Calculated properties

DFT (r2SCAN) gives neutral antisite Sn on the Ni sublattice (SnNi) in Au1 Ni2 Sn4 [R-3m, rhombohedral] (calculated in a cell of 28 atoms) a mean outward shift of the defect site's first shell of neighbours of 0.210 Å and a largest shift of a host atom of 0.253 Å.
DFT (r2SCAN) predicts that a neutral Te vacancy (VTe) (3-fold site) in In1 Te8 Zr4 [R-3m, rhombohedral] (calculated in a cell of 26 atoms) has a mean outward shift of the defect site's first shell of neighbours of 0.503 Å and a largest shift of a host atom of 0.621 Å.
DFT (r2SCAN) gives a neutral Nb vacancy (VNb) (site 2 of 4) in Nb4 W3 [P1, triclinic] (calculated in a cell of 35 atoms) a mean outward shift of the defect site's first shell of neighbours of -0.036 Å and a largest shift of a host atom of 0.134 Å.
DFT (r2SCAN) gives a neutral Pt-on-Ru antisite in RuRhPt6 [P4/mmm] (32-atom cell) a mean outward shift of the defect site's first shell of neighbours of 0.028 Å and a largest shift of a host atom of 0.042 Å.
DFT (r2SCAN) gives a neutral Hf vacancy (VHf) in Ge3 Hf1 La1 [P6_3/mmc, hexagonal] (calculated in a cell of 30 atoms) a mean outward shift of the defect site's first shell of neighbours of -0.141 Å and a largest shift of a host atom of 0.195 Å.
DFT (r2SCAN) predicts that a neutral Au-on-Ag antisite (site 3 of 3) in Au4Ag3Bi [Pmma] (32-atom cell) (remark: doubtful: the cell, or its vacuum, may be too small for this result) has a mean outward shift of the defect site's first shell of neighbours of -0.021 Å and a largest shift of a host atom of 0.323 Å.
DFT (r2SCAN) predicts that a neutral La vacancy (VLa) in As1 La1 Pt1 [P6_3/mmc, hexagonal] (calculated in a cell of 24 atoms) has a mean outward shift of the defect site's first shell of neighbours of -0.022 Å and a largest shift of a host atom of 0.073 Å.
DFT (r2SCAN) predicts that a neutral Ge-on-Ga antisite in Ca3Pd2Ga3Ge [P31m] (27-atom cell) has a mean outward shift of the defect site's first shell of neighbours of -0.002 Å and a largest shift of a host atom of 0.041 Å.
DFT (r2SCAN) gives a neutral Mg vacancy (VMg) (next to 2 Al and 10 Mg) in Al1 Cu1 Mg14 [P-6m2, hexagonal] (calculated in a cell of 48 atoms) a mean outward shift of the defect site's first shell of neighbours of -0.037 Å and a largest shift of a host atom of 0.111 Å.
DFT (r2SCAN) predicts that a neutral S vacancy (site 3 of 6) in Zn7S6Se [R3m] (42-atom cell) has a mean outward shift of the defect site's first shell of neighbours of -0.263 Å and a largest shift of a host atom of 0.561 Å.
DFT (r2SCAN) predicts that a neutral Ta vacancy (Vac_Ta) in O4 Ta1 V1 [I4_1md, tetragonal] (calculated in a cell of 36 atoms) has a mean outward shift of the defect site's first shell of neighbours of 0.185 Å and a largest shift of a host atom of 0.331 Å.
DFT (r2SCAN) predicts that a neutral La-on-Au antisite (12-fold site) in LaAu9Zn3 [P-1] (26-atom cell) has a mean outward shift of the defect site's first shell of neighbours of 0.121 Å and a largest shift of a host atom of 0.932 Å.
DFT (r2SCAN) gives a neutral La vacancy (VLa) in Al3 Ge2 La3 Rh1 [P31m, trigonal] (calculated in a cell of 27 atoms) a mean outward shift of the defect site's first shell of neighbours of -0.044 Å and a largest shift of a host atom of 0.112 Å.
DFT (r2SCAN) predicts that a neutral Rh vacancy (VRh) in Ca1 Mg8 Rh4 [C2/m, monoclinic] (calculated in a cell of 26 atoms) has a mean outward shift of the defect site's first shell of neighbours of 0.046 Å and a largest shift of a host atom of 0.133 Å.
DFT (r2SCAN) predicts that a neutral Cu vacancy in NbPdCu4 [F-43m] (24-atom cell) has a mean outward shift of the defect site's first shell of neighbours of -0.128 Å and a largest shift of a host atom of 0.151 Å.
DFT (r2SCAN) gives a neutral N vacancy (site 1 of 2) in Hf3NbMo2N6 [R3] (48-atom cell) a mean outward shift of the defect site's first shell of neighbours of 0.044 Å and a largest shift of a host atom of 0.105 Å.
r2SCAN+D3(BJ) gives a neutral In vacancy (VIn) (site 4 of 5) in ordered In0.625Ga0.375Se0.625S0.375 [P3m1, trigonal] (calculated in a cell of 48 atoms) a mean outward shift of the defect site's first shell of neighbours of -0.216 Å and a largest shift of a host atom of 0.595 Å.
DFT (r2SCAN) gives a neutral O vacancy (Vac_O) in quadruple perovskite AgCu3V4O12 (calculated in a cell of 40 atoms) a mean outward shift of the defect site's first shell of neighbours of 0.093 Å and a largest shift of a host atom of 0.167 Å.
DFT (r2SCAN) predicts that neutral antisite Sn on the In sublattice (SnIn) in Ag5 Au4 In1 Sn2 [P3m1, trigonal] (calculated in a cell of 48 atoms) has a mean outward shift of the defect site's first shell of neighbours of 0.020 Å and a largest shift of a host atom of 0.045 Å.
DFT (r2SCAN) gives a neutral Sb vacancy (site 2 of 5) in Ga6PSb5 [Pm] (24-atom cell) a mean outward shift of the defect site's first shell of neighbours of -0.130 Å and a largest shift of a host atom of 0.658 Å.
DFT-PBEsol predicts that neutral antisite Al on the Cu sublattice (AlCu) (site 4 of 4) in ordered CuGa0.75Al0.25Se2 [P1, triclinic] (calculated in a cell of 32 atoms) has a mean outward shift of the defect site's first shell of neighbours of 0.018 Å and a largest shift of a host atom of 0.157 Å.
hybrid DFT (HSE06) predicts that neutral antisite Cd on the Mg sublattice (CdMg) in ordered Mg0.5Cd1.5SnO4 [Pm, monoclinic] (calculated in a cell of 56 atoms) has a mean outward shift of the defect site's first shell of neighbours of 0.102 Å and a largest shift of a host atom of 0.123 Å.
DFT (r2SCAN) gives a neutral W vacancy (VW) in B4 W1 [P6_3/mmc, hexagonal] (calculated in a cell of 40 atoms) a mean outward shift of the defect site's first shell of neighbours of 0.002 Å and a largest shift of a host atom of 0.047 Å.
rVV10 predicts that neutral antisite S on the Te sublattice (STe) (site 3 of 3) in ordered GaTe0.375Se0.125S0.5 [P1, triclinic] (calculated in a cell of 32 atoms) has a mean outward shift of the defect site's first shell of neighbours of -0.093 Å and a largest shift of a host atom of 0.099 Å.
hybrid DFT (HSE06) gives neutral antisite Cd on the Zn sublattice (CdZn) in ordered Mg0.5Cd0.25Zn0.25O [P-4m2, tetragonal] (calculated in a cell of 32 atoms) a mean outward shift of the defect site's first shell of neighbours of 0.163 Å and a largest shift of a host atom of 0.167 Å.
DFT (r2SCAN) gives a neutral K vacancy (VK) (next to 1 Cl and 5 H) in Cl1 H3 K4 [Cmmm, orthorhombic] (calculated in a cell of 48 atoms) a mean outward shift of the defect site's first shell of neighbours of 0.239 Å and a largest shift of a host atom of 0.362 Å.
DFT (r2SCAN) gives a neutral Ni vacancy (VNi) (site 5 of 5) in Ni5 Pd2 Pt1 [Pmm2, orthorhombic] (calculated in a cell of 32 atoms) a mean outward shift of the defect site's first shell of neighbours of -0.020 Å and a largest shift of a host atom of 0.095 Å.
DFT (r2SCAN) predicts that a neutral Se vacancy (VSe) (next to 3 Cu and 1 Si) in Cu2 Se3 Si1 [Imm2, orthorhombic] (calculated in a cell of 30 atoms) has a mean outward shift of the defect site's first shell of neighbours of -0.713 Å and a largest shift of a host atom of 1.187 Å.
DFT (r2SCAN) predicts that neutral antisite Se on the Sn sublattice (SeSn) in Pb2 Se1 Sn1 Te2 [P3m1, trigonal] (calculated in a cell of 24 atoms) has a mean outward shift of the defect site's first shell of neighbours of 0.074 Å and a largest shift of a host atom of 0.242 Å.
DFT (r2SCAN) predicts that a neutral Se vacancy (VSe) (site 2 of 3) in Cd2 S3 Se3 Zn4 [Pmm2, orthorhombic] (calculated in a cell of 24 atoms) has a mean outward shift of the defect site's first shell of neighbours of -0.216 Å and a largest shift of a host atom of 0.929 Å.
DFT (r2SCAN) gives neutral antisite Al on the Hf sublattice (AlHf) in Al2 Hf2 Ni3 Pd1 [P-4m2, tetragonal] (calculated in a cell of 32 atoms) a mean outward shift of the defect site's first shell of neighbours of -0.054 Å and a largest shift of a host atom of 0.167 Å.
DFT (r2SCAN) predicts that a neutral V vacancy (14-fold site) in V5GaB2 [I4/mcm] (32-atom cell) has a mean outward shift of the defect site's first shell of neighbours of -0.025 Å and a largest shift of a host atom of 0.113 Å.